## MoAu2PtO6 (space group Cmmm, no. 65)
r2SCAN meta-GGA results
density: 10.41 g/cm³
energy above competing phases: 271 meV/atom
cohesive energy: 4.29 eV/atom
states at Fermi level: 0.24 per eV per atom

## ZnCo2Fe (space group Fm-3m, no. 225)
r2SCAN meta-GGA results
density: 8.71 g/cm³
energy above competing phases: 88 meV/atom
cohesive energy: 3.95 eV/atom
states at Fermi level: 0.90 per eV per atom

## SnBiCl5 (space group P21/c, no. 14)
r2SCAN+rVV10 results
density: 4.16 g/cm³
energy above competing phases: 16 meV/atom
cohesive energy: 3.01 eV/atom

## CoCuRbO2 (space group P2/c, no. 13)
r2SCAN+U results
density: 4.89 g/cm³
energy above competing phases: 38 meV/atom

## Mo3Bi (space group P-3m1)
r2SCAN+rVV10 results
density: 10.19 g/cm³
energy above competing phases: 41 meV/atom
cohesive energy: 5.10 eV/atom
states at Fermi level: 0.50 per eV per atom

## Ga2B (space group P-3m1, no. 164)
r2SCAN meta-GGA results
density: 5.99 g/cm³
energy above competing phases: 270 meV/atom
cohesive energy: 3.69 eV/atom
states at Fermi level: 0.25 per eV per atom

## AgCrVSe4 (space group Imma)
r2SCAN+rVV10 results
density: 5.83 g/cm³
energy above competing phases: 26 meV/atom
cohesive energy: 3.91 eV/atom
states at Fermi level: 0.40 per eV per atom

## NdAlBi2 (space group P21/m)
r2SCAN+rVV10 results
density: 8.18 g/cm³
energy above competing phases: 42 meV/atom
states at Fermi level: 0.21 per eV per atom

## Cu5Ti6Ta6O30H (space group P1, no. 1)
r2SCAN meta-GGA results
density: 5.51 g/cm³
energy above competing phases: 51 meV/atom
cohesive energy: 6.47 eV/atom

## SrMgAsF (space group P4/nmm)
r2SCAN+rVV10 results
density: 4.17 g/cm³
energy above competing phases: 14 meV/atom
cohesive energy: 4.24 eV/atom

## MnTi7HfB18 (space group C2, no. 5)
r2SCAN meta-GGA results
density: 5.42 g/cm³
energy above competing phases: 31 meV/atom
cohesive energy: 6.69 eV/atom
states at Fermi level: 0.13 per eV per atom

## InAl2TiO6 (space group P-31m)
r2SCAN+U results
density: 4.21 g/cm³
energy above competing phases: 309 meV/atom